Relaxed structures from a DFT study of the reaction N-WCl4* + N2H4 → N-WCl3(NHNH2)* + HCl (co-reactant's ligand exchange; following N-H* + WCl5 → N-WCl4* + HCl; the grafted W is bonded to one N of the surface; one surface proton has also moved) on β-Si3N4(0001) with 6.0 NH2 and 6.0 NH per nm²

They can include metastable forms and reference structures, such as a clean host or a free molecule. Learned potentials proposed many of the starting structures, and made any amorphous part.

A slab (Cl4H44N69Si45W, net moment 1 μB), relaxed in r2SCAN+rVV10 with the first 60 atoms held:
163
Lattice="13.1581 0 0 -6.5791 11.3953 0 0 0 27.5" pbc="T T F"
H 10.907 0.976 6
H 6.859 1.361 6
H 1.971 1.461 6
H 4.328 4.775 6
H 0.28 5.159 6
H 8.55 5.26 6
H -2.251 8.573 6
H 6.859 8.958 6
H 1.971 9.058 6
H 4.546 1.866 6.36
H -0.657 2.727 6.36
H 9.269 3.005 6.359
H -2.033 5.664 6.36
H 5.922 6.525 6.36
H 2.689 6.803 6.359
H 4.546 9.463 6.36
H -0.657 10.323 6.36
H -3.89 10.602 6.359
N 8.772 0 7.197
Si 10.487 0.212 7.197
Si 7.731 1.379 7.197
Si 1.52 2.207 7.197
N -0.203 2.392 7.197
N 4.609 2.426 7.197
N 8.752 2.779 7.197
N 2.193 3.798 7.197
Si 3.908 4.011 7.197
Si 1.152 5.177 7.197
Si 8.099 6.006 7.197
N -1.97 6.225 7.197
N 6.376 6.191 7.197
N 2.173 6.577 7.197
N -4.386 7.597 7.197
Si -2.672 7.809 7.197
Si 7.731 8.975 7.197
Si 1.52 9.804 7.197
N -0.203 9.989 7.197
N 4.609 10.023 7.197
N -4.406 10.375 7.197
N 4.386 0 8.649
N 10.985 1.02 8.649
N 1.97 1.372 8.649
N 6.783 1.406 8.649
Si 5.059 1.591 8.649
Si -1.152 2.42 8.649
Si 9.251 3.586 8.649
N -2.193 3.799 8.649
N 4.406 4.818 8.649
N 0.203 5.205 8.649
N 8.549 5.171 8.649
Si -1.52 5.389 8.649
Si 5.427 6.218 8.649
Si 2.672 7.384 8.649
N 4.386 7.597 8.649
N -2.173 8.617 8.649
N 1.97 8.969 8.649
N 6.782 9.003 8.649
Si 5.059 9.188 8.649
Si -1.152 10.017 8.649
Si -3.908 11.183 8.649
Si 10.493 0.202 10.106
Si 7.738 1.392 10.105
Si 1.504 2.205 10.102
N -0.219 2.397 10.096
N 4.619 2.418 10.096
N 8.763 2.79 10.093
N 2.189 3.799 10.125
Si 3.91 3.998 10.098
Si 1.153 5.18 10.099
Si 8.091 6.008 10.102
N -1.962 6.215 10.091
N 6.362 6.186 10.091
N 2.188 6.583 10.105
N -4.386 7.599 10.121
Si -2.667 7.801 10.103
Si 7.741 8.99 10.103
Si 1.5 9.809 10.097
N -0.22 9.987 10.096
N 4.612 10.006 10.099
N -4.398 10.393 10.095
N 2.192 11.391 10.125
Si 2.705 7.43 11.512
N 4.388 0.006 11.647
N 10.989 1.001 11.558
N 1.96 1.385 11.554
N 6.797 1.425 11.553
Si 5.083 1.59 11.559
Si -1.167 2.406 11.559
Si 9.242 3.601 11.56
N -2.194 3.799 11.646
N 4.38 4.824 11.551
N 0.21 5.236 11.556
N 8.535 5.176 11.551
Si -1.525 5.39 11.555
Si 5.431 6.2 11.554
N 4.4 7.598 11.649
N -2.169 8.603 11.552
N 1.942 8.961 11.563
N 6.802 9.019 11.555
Si 5.091 9.197 11.565
Si -1.168 10.006 11.561
Si -3.91 11.203 11.559
N -0.147 2.427 12.928
N 4.583 2.467 12.939
N 8.741 2.737 12.941
N 6.428 6.213 12.933
N -2.023 6.259 12.933
N -0.158 10.008 12.938
N 4.557 10.055 12.935
N -4.41 10.338 12.938
Si 10.48 0.237 13.038
Si 7.711 1.377 13.036
Si 1.544 2.205 13.024
Si 3.911 4.023 13.018
Si 1.08 5.088 13.028
Si 8.127 6.009 13.021
N 2.187 6.553 13.013
Si -2.683 7.838 13.027
Si 7.732 8.968 13.027
Si 1.53 9.849 13.003
N 8.773 0.016 13.134
N 2.2 3.812 13.151
N -4.386 7.6 13.155
H 9.477 2.714 13.647
H -2.448 5.631 13.617
H 3.044 6.282 13.553
H 6.094 6.902 13.607
H 1.767 7.266 13.633
H -3.663 10.303 13.632
H 4.217 1.839 13.653
H -0.543 2.982 13.683
H 4.375 9.455 13.734
H -0.517 10.64 13.654
N 6.73 1.268 14.433
N 2.112 1.412 14.436
N 4.279 5.012 14.368
N 0.128 5.142 14.432
N 8.695 5.194 14.425
N -2.275 8.742 14.425
N 6.753 8.876 14.427
N 1.964 8.963 14.435
N 10.899 1.113 14.451
H -0.586 5.855 14.487
H 1.814 0.465 14.613
H 8.374 4.257 14.615
H 5.231 5.285 14.553
H 11.877 1.236 14.666
H 6.104 2.021 14.669
H -1.309 8.892 14.678
H 6.127 9.614 14.706
H 3.745 4.909 15.221
H 7.158 8.44 15.242
H 10.391 0.808 15.277
H 7.177 0.878 15.256
H 2.106 1.964 15.283
H 0.646 5.103 15.303
H 8.728 5.749 15.269
H -2.797 8.496 15.255
W 2.108 8.872 16.17
Cl 4.404 8.967 16.638
Cl 2.282 6.562 16.655
Cl 2.061 11.122 16.85
Cl -0.075 8.726 16.989

A slab (Cl4H48N71Si45W, net moment 1 μB), relaxed in r2SCAN+rVV10 with the first 60 atoms held:
169
Lattice="13.1581 0 0 -6.5791 11.3953 0 0 0 27.5" pbc="T T F"
H 10.907 0.976 6
H 6.859 1.361 6
H 1.971 1.461 6
H 4.328 4.775 6
H 0.28 5.159 6
H 8.55 5.26 6
H -2.251 8.573 6
H 6.859 8.958 6
H 1.971 9.058 6
H 4.546 1.866 6.36
H -0.657 2.727 6.36
H 9.269 3.005 6.359
H -2.033 5.664 6.36
H 5.922 6.525 6.36
H 2.689 6.803 6.359
H 4.546 9.463 6.36
H -0.657 10.323 6.36
H -3.89 10.602 6.359
N 8.772 0 7.197
Si 10.487 0.212 7.197
Si 7.731 1.379 7.197
Si 1.52 2.207 7.197
N -0.203 2.392 7.197
N 4.609 2.426 7.197
N 8.752 2.779 7.197
N 2.193 3.798 7.197
Si 3.908 4.011 7.197
Si 1.152 5.177 7.197
Si 8.099 6.006 7.197
N -1.97 6.225 7.197
N 6.376 6.191 7.197
N 2.173 6.577 7.197
N -4.386 7.597 7.197
Si -2.672 7.809 7.197
Si 7.731 8.975 7.197
Si 1.52 9.804 7.197
N -0.203 9.989 7.197
N 4.609 10.023 7.197
N -4.406 10.375 7.197
N 4.386 0 8.649
N 10.985 1.02 8.649
N 1.97 1.372 8.649
N 6.783 1.406 8.649
Si 5.059 1.591 8.649
Si -1.152 2.42 8.649
Si 9.251 3.586 8.649
N -2.193 3.799 8.649
N 4.406 4.818 8.649
N 0.203 5.205 8.649
N 8.549 5.171 8.649
Si -1.52 5.389 8.649
Si 5.427 6.218 8.649
Si 2.672 7.384 8.649
N 4.386 7.597 8.649
N -2.173 8.617 8.649
N 1.97 8.969 8.649
N 6.782 9.003 8.649
Si 5.059 9.188 8.649
Si -1.152 10.017 8.649
Si -3.908 11.183 8.649
Si 10.492 0.201 10.106
Si 7.739 1.39 10.104
Si 1.504 2.206 10.101
N -0.22 2.396 10.096
N 4.618 2.418 10.095
N 8.764 2.788 10.092
N 2.188 3.8 10.125
Si 3.91 3.998 10.097
Si 1.153 5.181 10.099
Si 8.09 6.007 10.101
N -1.962 6.214 10.09
N 6.362 6.186 10.091
N 2.187 6.585 10.107
N -4.386 7.599 10.12
Si -2.667 7.801 10.101
Si 7.741 8.99 10.102
Si 1.501 9.807 10.104
N -0.219 9.986 10.097
N 4.611 10.005 10.1
N -4.398 10.393 10.094
N 2.193 11.39 10.126
N 4.379 4.824 11.549
N 8.534 5.173 11.549
Si 2.702 7.433 11.517
N -2.169 8.603 11.548
N 4.39 0.006 11.645
N 10.989 1 11.558
N 1.961 1.386 11.553
N 6.797 1.425 11.551
Si 5.083 1.589 11.557
Si -1.168 2.404 11.559
Si 9.242 3.598 11.559
N -2.194 3.798 11.645
N 0.21 5.239 11.556
Si -1.525 5.39 11.555
Si 5.429 6.201 11.553
N 1.938 8.961 11.576
N 6.8 9.02 11.553
Si 5.089 9.196 11.566
Si -1.166 10.006 11.562
Si -3.908 11.204 11.556
N 4.398 7.597 11.651
N -0.146 2.429 12.926
N 4.577 2.466 12.935
N 8.743 2.733 12.94
N 6.427 6.213 12.932
N -2.025 6.26 12.932
N -0.161 10.008 12.943
N 4.555 10.052 12.939
N -4.408 10.339 12.934
Si 10.477 0.235 13.038
Si 7.71 1.374 13.034
Si 1.545 2.207 13.022
Si 3.911 4.023 13.016
Si 1.078 5.09 13.03
Si 8.125 6.008 13.016
N 2.184 6.559 13.024
Si -2.687 7.838 13.019
Si 7.735 8.969 13.02
Si 1.528 9.84 13.031
N 8.77 0.014 13.14
N 8.77 7.598 13.146
N 2.199 3.815 13.152
H 4.211 1.838 13.648
H 9.483 2.703 13.642
H -2.456 5.632 13.613
H 3.042 6.286 13.56
H 6.096 6.907 13.603
H 1.765 7.271 13.648
H -3.658 10.294 13.624
H -0.54 2.989 13.678
H 4.37 9.455 13.739
H -0.524 10.641 13.656
N 10.903 1.118 14.446
N 6.718 1.274 14.424
N 2.113 1.412 14.433
N 4.288 5.007 14.366
N 0.114 5.134 14.427
N 8.695 5.193 14.422
N -2.292 8.756 14.411
N 6.766 8.88 14.422
H 5.241 5.283 14.542
H -0.6 5.849 14.473
N 1.937 8.99 14.495
H 1.819 0.462 14.601
H 6.093 2.031 14.648
H 8.379 4.252 14.604
H 11.883 1.239 14.652
H -1.327 8.91 14.662
H 6.128 9.609 14.697
H 3.755 4.914 15.219
H 7.163 8.436 15.236
H -2.806 8.495 15.242
H 10.4 0.81 15.273
H 7.165 0.892 15.251
H 2.096 1.961 15.282
H 0.632 5.108 15.298
H 8.718 5.744 15.268
W 2.094 8.84 16.251
Cl 4.452 8.923 16.519
Cl 2.267 6.48 16.609
Cl 2.058 11.176 16.767
Cl -0.189 8.669 16.88
N 2.285 8.806 18.641
H 2.179 7.838 18.935
H 3.246 9.047 18.868
H 0.498 9.364 19.243
H 1.567 10.546 19.209
N 1.446 9.591 19.54

A slab (Cl4H48N71Si45W, net moment 1 μB), relaxed in r2SCAN+rVV10 with the first 60 atoms held:
169
Lattice="13.1581 0 0 -6.5791 11.3953 0 0 0 27.5" pbc="T T F"
H 10.907 0.976 6
H 6.859 1.361 6
H 1.971 1.461 6
H 4.328 4.775 6
H 0.28 5.159 6
H 8.55 5.26 6
H -2.251 8.573 6
H 6.859 8.958 6
H 1.971 9.058 6
H 4.546 1.866 6.36
H -0.657 2.727 6.36
H 9.269 3.005 6.359
H -2.033 5.664 6.36
H 5.922 6.525 6.36
H 2.689 6.803 6.359
H 4.546 9.463 6.36
H -0.657 10.323 6.36
H -3.89 10.602 6.359
N 8.772 0 7.197
Si 10.487 0.212 7.197
Si 7.731 1.379 7.197
Si 1.52 2.207 7.197
N -0.203 2.392 7.197
N 4.609 2.426 7.197
N 8.752 2.779 7.197
N 2.193 3.798 7.197
Si 3.908 4.011 7.197
Si 1.152 5.177 7.197
Si 8.099 6.006 7.197
N -1.97 6.225 7.197
N 6.376 6.191 7.197
N 2.173 6.577 7.197
N -4.386 7.597 7.197
Si -2.672 7.809 7.197
Si 7.731 8.975 7.197
Si 1.52 9.804 7.197
N -0.203 9.989 7.197
N 4.609 10.023 7.197
N -4.406 10.375 7.197
N 4.386 0 8.649
N 10.985 1.02 8.649
N 1.97 1.372 8.649
N 6.783 1.406 8.649
Si 5.059 1.591 8.649
Si -1.152 2.42 8.649
Si 9.251 3.586 8.649
N -2.193 3.799 8.649
N 4.406 4.818 8.649
N 0.203 5.205 8.649
N 8.549 5.171 8.649
Si -1.52 5.389 8.649
Si 5.427 6.218 8.649
Si 2.672 7.384 8.649
N 4.386 7.597 8.649
N -2.173 8.617 8.649
N 1.97 8.969 8.649
N 6.782 9.003 8.649
Si 5.059 9.188 8.649
Si -1.152 10.017 8.649
Si -3.908 11.183 8.649
Si 10.492 0.201 10.106
Si 7.739 1.39 10.104
Si 1.504 2.206 10.101
N -0.219 2.396 10.096
N 4.618 2.418 10.095
N 8.764 2.789 10.092
N 2.188 3.8 10.124
Si 3.91 3.998 10.097
Si 1.153 5.181 10.099
Si 8.09 6.007 10.101
N -1.962 6.214 10.09
N 6.362 6.186 10.091
N 2.187 6.585 10.107
N -4.386 7.599 10.121
Si -2.667 7.801 10.101
Si 7.741 8.99 10.102
Si 1.501 9.807 10.104
N -0.219 9.985 10.097
N 4.611 10.005 10.1
N -4.398 10.393 10.094
N 2.193 11.39 10.126
N 4.379 4.824 11.549
N 8.534 5.174 11.549
Si 2.701 7.433 11.517
N -2.169 8.603 11.549
N 4.39 0.005 11.645
N 10.989 0.999 11.558
N 1.961 1.386 11.553
N 6.797 1.425 11.551
Si 5.083 1.589 11.557
Si -1.168 2.404 11.558
Si 9.242 3.598 11.559
N -2.194 3.798 11.645
N 0.209 5.238 11.555
Si -1.526 5.39 11.554
Si 5.429 6.201 11.553
N 1.939 8.961 11.576
N 6.8 9.02 11.553
Si 5.089 9.196 11.566
Si -1.165 10.006 11.563
Si -3.908 11.204 11.556
N 4.398 7.597 11.652
N -0.146 2.427 12.926
N 4.577 2.467 12.934
N 8.742 2.734 12.94
N 6.427 6.213 12.932
N -2.026 6.259 12.931
N -0.161 10.007 12.944
N 4.555 10.053 12.939
N -4.408 10.339 12.934
Si 10.477 0.236 13.038
Si 7.709 1.374 13.033
Si 1.545 2.206 13.021
Si 3.91 4.023 13.015
Si 1.077 5.089 13.029
Si 8.125 6.008 13.017
N 2.183 6.558 13.024
Si -2.687 7.838 13.021
Si 7.734 8.969 13.021
Si 1.529 9.84 13.032
N 8.77 0.014 13.139
N -4.388 7.598 13.147
N 2.198 3.815 13.152
H 4.214 1.838 13.649
H 9.481 2.704 13.642
H -2.456 5.632 13.612
H 3.04 6.285 13.559
H 6.096 6.907 13.604
H 1.765 7.27 13.649
H -3.659 10.296 13.626
H -0.54 2.987 13.678
H 4.365 9.453 13.737
H -0.525 10.639 13.658
N 10.902 1.119 14.445
N 6.716 1.275 14.422
N 2.113 1.413 14.434
N 4.287 5.007 14.366
N 0.109 5.129 14.424
N 8.695 5.193 14.422
N -2.29 8.752 14.415
N 6.764 8.88 14.422
H 5.24 5.283 14.542
H -0.602 5.846 14.472
N 1.941 8.986 14.494
H 1.817 0.463 14.606
H 6.093 2.034 14.647
H 8.378 4.253 14.606
H 11.882 1.239 14.654
H -1.324 8.903 14.669
H 6.126 9.609 14.696
H 7.162 0.891 15.249
H 3.753 4.912 15.218
H 7.163 8.439 15.237
H -2.807 8.494 15.244
H 10.395 0.814 15.271
H 2.101 1.964 15.281
H 0.626 5.098 15.295
H 8.721 5.746 15.267
W 2.1 8.83 16.25
Cl 4.457 8.884 16.543
Cl 2.247 6.471 16.599
Cl 2.055 11.181 16.736
Cl -0.176 8.672 16.902
N 2.298 9.001 18.62
H 2.999 9.715 18.797
H 1.427 9.385 18.979
H 3.498 7.509 19.082
H 1.95 7.165 19.257
N 2.639 7.878 19.487

A slab (Cl4H48N71Si45W, net moment 1 μB), relaxed in r2SCAN+rVV10 with the first 60 atoms held:
169
Lattice="13.1581 0 0 -6.5791 11.3953 0 0 0 27.5" pbc="T T F"
H 10.907 0.976 6
H 6.859 1.361 6
H 1.971 1.461 6
H 4.328 4.775 6
H 0.28 5.159 6
H 8.55 5.26 6
H -2.251 8.573 6
H 6.859 8.958 6
H 1.971 9.058 6
H 4.546 1.866 6.36
H -0.657 2.727 6.36
H 9.269 3.005 6.359
H -2.033 5.664 6.36
H 5.922 6.525 6.36
H 2.689 6.803 6.359
H 4.546 9.463 6.36
H -0.657 10.323 6.36
H -3.89 10.602 6.359
N 8.772 0 7.197
Si 10.487 0.212 7.197
Si 7.731 1.379 7.197
Si 1.52 2.207 7.197
N -0.203 2.392 7.197
N 4.609 2.426 7.197
N 8.752 2.779 7.197
N 2.193 3.798 7.197
Si 3.908 4.011 7.197
Si 1.152 5.177 7.197
Si 8.099 6.006 7.197
N -1.97 6.225 7.197
N 6.376 6.191 7.197
N 2.173 6.577 7.197
N -4.386 7.597 7.197
Si -2.672 7.809 7.197
Si 7.731 8.975 7.197
Si 1.52 9.804 7.197
N -0.203 9.989 7.197
N 4.609 10.023 7.197
N -4.406 10.375 7.197
N 4.386 0 8.649
N 10.985 1.02 8.649
N 1.97 1.372 8.649
N 6.783 1.406 8.649
Si 5.059 1.591 8.649
Si -1.152 2.42 8.649
Si 9.251 3.586 8.649
N -2.193 3.799 8.649
N 4.406 4.818 8.649
N 0.203 5.205 8.649
N 8.549 5.171 8.649
Si -1.52 5.389 8.649
Si 5.427 6.218 8.649
Si 2.672 7.384 8.649
N 4.386 7.597 8.649
N -2.173 8.617 8.649
N 1.97 8.969 8.649
N 6.782 9.003 8.649
Si 5.059 9.188 8.649
Si -1.152 10.017 8.649
Si -3.908 11.183 8.649
Si 10.492 0.201 10.106
Si 7.739 1.39 10.104
Si 1.504 2.206 10.101
N -0.219 2.396 10.096
N 4.618 2.418 10.095
N 8.764 2.788 10.092
N 2.188 3.8 10.124
Si 3.91 3.998 10.097
Si 1.153 5.182 10.099
Si 8.09 6.007 10.101
N -1.962 6.214 10.09
N 6.362 6.186 10.091
N 2.187 6.585 10.108
N -4.386 7.599 10.12
Si -2.667 7.801 10.101
Si 7.74 8.99 10.102
Si 1.501 9.807 10.104
N -0.219 9.986 10.097
N 4.611 10.004 10.1
N -4.398 10.393 10.094
N 2.193 11.39 10.126
N 4.379 4.824 11.549
N 8.534 5.174 11.549
Si 2.702 7.433 11.518
N -2.169 8.603 11.548
N 4.39 0.006 11.645
N 10.989 1 11.557
N 1.961 1.386 11.552
N 6.797 1.424 11.551
Si 5.083 1.589 11.557
Si -1.167 2.404 11.558
Si 9.242 3.598 11.559
N -2.194 3.798 11.645
N 0.21 5.239 11.556
Si -1.525 5.39 11.554
Si 5.429 6.201 11.553
N 1.938 8.961 11.577
N 6.8 9.02 11.553
Si 5.089 9.196 11.567
Si -1.166 10.006 11.562
Si -3.908 11.204 11.556
N 4.398 7.597 11.651
N -0.145 2.427 12.926
N 4.578 2.466 12.935
N 8.742 2.734 12.94
N 6.427 6.213 12.932
N -2.025 6.26 12.931
N -0.162 10.007 12.944
N 4.555 10.053 12.939
N -4.409 10.34 12.934
Si 10.477 0.236 13.037
Si 7.709 1.375 13.034
Si 1.545 2.207 13.021
Si 3.911 4.023 13.016
Si 1.077 5.089 13.029
Si 8.125 6.008 13.016
N 2.183 6.559 13.025
Si -2.687 7.838 13.02
Si 7.734 8.969 13.02
Si 1.528 9.842 13.031
N 8.77 0.014 13.137
N 8.77 7.598 13.146
N 2.199 3.815 13.152
H 4.216 1.838 13.65
H 9.481 2.705 13.642
H -2.456 5.632 13.612
H 3.041 6.286 13.561
H 6.096 6.906 13.604
H 1.764 7.27 13.649
H -3.661 10.298 13.626
H -0.541 2.985 13.679
H 4.369 9.455 13.739
H -0.526 10.638 13.658
N 10.903 1.119 14.444
N 6.719 1.274 14.425
N 2.113 1.414 14.434
N 4.288 5.006 14.367
N 0.111 5.131 14.425
N 8.695 5.194 14.422
N -2.292 8.754 14.413
N 6.766 8.88 14.422
H 5.241 5.282 14.544
H -0.601 5.847 14.47
N 1.94 8.992 14.495
H 1.815 0.465 14.609
H 8.377 4.254 14.606
H 11.883 1.236 14.652
H 6.097 2.032 14.653
H -1.328 8.904 14.67
H 6.126 9.606 14.699
H 7.168 0.889 15.25
H 3.754 4.912 15.219
H 7.16 8.432 15.235
H -2.811 8.497 15.242
H 10.398 0.812 15.271
H 2.105 1.967 15.28
H 0.631 5.107 15.295
H 8.717 5.747 15.267
W 2.103 8.839 16.246
Cl 4.454 8.926 16.524
Cl 2.259 6.491 16.585
Cl 2.074 11.187 16.756
Cl -0.183 8.692 16.887
N 2.212 8.936 18.659
H 1.62 9.74 18.848
H 1.208 7.248 18.903
H 3.167 9.19 18.893
N 1.849 7.799 19.466
H 1.332 8.127 20.274

A slab (Cl4H48N71Si45W, net moment 1 μB), relaxed in r2SCAN+rVV10 with the first 60 atoms held:
169
Lattice="13.1581 0 0 -6.5791 11.3953 0 0 0 27.5" pbc="T T F"
H 10.907 0.976 6
H 6.859 1.361 6
H 1.971 1.461 6
H 4.328 4.775 6
H 0.28 5.159 6
H 8.55 5.26 6
H -2.251 8.573 6
H 6.859 8.958 6
H 1.971 9.058 6
H 4.546 1.866 6.36
H -0.657 2.727 6.36
H 9.268 3.005 6.359
H -2.033 5.664 6.36
H 5.922 6.525 6.36
H 2.69 6.803 6.359
H 4.546 9.463 6.36
H -0.657 10.323 6.36
H -3.89 10.602 6.359
N 8.772 0 7.197
Si 10.487 0.212 7.197
Si 7.731 1.378 7.197
Si 1.52 2.207 7.197
N -0.203 2.392 7.197
N 4.609 2.426 7.197
N 8.752 2.779 7.197
N 2.193 3.798 7.197
Si 3.908 4.011 7.197
Si 1.152 5.177 7.197
Si 8.099 6.006 7.197
N -1.97 6.225 7.197
N 6.376 6.19 7.197
N 2.173 6.577 7.197
N -4.386 7.597 7.197
Si -2.672 7.809 7.197
Si 7.731 8.975 7.197
Si 1.52 9.804 7.197
N -0.203 9.989 7.197
N 4.609 10.023 7.197
N -4.406 10.375 7.197
N 4.386 0 8.649
N 10.985 1.02 8.649
N 1.97 1.372 8.649
N 6.782 1.406 8.649
Si 5.059 1.591 8.649
Si -1.152 2.42 8.649
Si 9.251 3.586 8.649
N -2.193 3.798 8.649
N 4.406 4.818 8.649
N 0.203 5.205 8.649
N 8.549 5.171 8.649
Si -1.52 5.39 8.649
Si 5.427 6.218 8.649
Si 2.672 7.384 8.649
N 4.386 7.597 8.649
N -2.173 8.617 8.649
N 1.97 8.969 8.649
N 6.782 9.003 8.649
Si 5.059 9.188 8.649
Si -1.152 10.017 8.649
Si -3.908 11.183 8.649
Si 10.492 0.202 10.106
Si 7.739 1.39 10.104
Si 1.504 2.206 10.101
N -0.22 2.396 10.096
N 4.617 2.418 10.095
N 8.764 2.788 10.093
N 2.188 3.8 10.125
Si 3.909 3.998 10.097
Si 1.153 5.181 10.1
Si 8.09 6.008 10.101
N -1.963 6.214 10.091
N 6.361 6.186 10.091
N 2.187 6.584 10.108
N -4.387 7.599 10.12
Si -2.667 7.801 10.101
Si 7.74 8.99 10.102
Si 1.501 9.807 10.104
N -0.219 9.986 10.098
N 4.611 10.005 10.1
N -4.398 10.393 10.094
N 2.193 11.39 10.126
N 4.379 4.824 11.55
N 8.534 5.174 11.549
Si 2.702 7.433 11.517
N -2.169 8.603 11.548
N 4.389 0.005 11.645
N 10.988 1 11.558
N 1.961 1.386 11.553
N 6.797 1.424 11.551
Si 5.083 1.589 11.557
Si -1.168 2.404 11.559
Si 9.243 3.598 11.559
N -2.194 3.798 11.647
N 0.21 5.239 11.556
Si -1.525 5.39 11.555
Si 5.429 6.201 11.553
N 1.938 8.961 11.576
N 6.8 9.019 11.553
Si 5.089 9.196 11.567
Si -1.166 10.006 11.562
Si -3.908 11.205 11.556
N 4.398 7.597 11.652
N -0.146 2.427 12.927
N 4.578 2.466 12.935
N 8.742 2.734 12.94
N 6.427 6.213 12.932
N -2.023 6.261 12.933
N -0.162 10.007 12.943
N 4.555 10.053 12.939
N -4.41 10.34 12.934
Si 10.476 0.235 13.038
Si 7.709 1.374 13.034
Si 1.545 2.206 13.022
Si 3.911 4.022 13.016
Si 1.078 5.09 13.03
Si 8.125 6.008 13.017
N 2.184 6.559 13.024
Si -2.687 7.838 13.019
Si 7.735 8.969 13.02
Si 1.527 9.84 13.031
N 8.77 0.013 13.14
N 8.77 7.598 13.146
N 2.199 3.815 13.153
H 4.215 1.838 13.65
H 9.48 2.706 13.643
H -2.452 5.633 13.615
H 3.041 6.287 13.56
H 6.096 6.907 13.604
H 1.764 7.27 13.647
H -3.66 10.298 13.626
H -0.542 2.984 13.68
H 4.371 9.456 13.74
H -0.527 10.638 13.657
N 10.9 1.117 14.447
N 6.719 1.274 14.425
N 2.113 1.413 14.435
N 4.289 5.005 14.367
N 0.116 5.135 14.429
N 8.694 5.194 14.422
N -2.294 8.756 14.412
N 6.766 8.881 14.422
H 5.242 5.281 14.543
H -0.595 5.852 14.479
N 1.935 8.989 14.496
H 1.815 0.465 14.61
H 8.376 4.255 14.608
H 11.88 1.234 14.658
H 6.096 2.033 14.651
H -1.329 8.906 14.668
H 6.13 9.61 14.696
H 7.165 0.889 15.25
H 3.754 4.914 15.219
H 7.161 8.435 15.236
H -2.813 8.499 15.241
H 10.393 0.809 15.273
H 2.106 1.967 15.28
H 0.635 5.102 15.299
H 8.722 5.747 15.267
W 2.092 8.836 16.251
Cl 4.451 8.934 16.516
Cl 2.278 6.479 16.61
Cl 2.04 11.172 16.772
Cl -0.189 8.645 16.879
N 2.306 8.825 18.639
H 3.245 9.155 18.847
H 2.293 7.855 18.946
H 1.462 10.506 19.212
H 0.485 9.246 19.255
N 1.416 9.544 19.544
